Computed values

## monoclinic Fe4Ga4SiGe (No. 12)
r²SCAN results
remark: not the ground state
ΔEf: -0.04 eV per atom

## tetragonal BeCdO2 (No. 122)
G0W0+BSE results
RI at 589 nm (incl. excitons): 2.143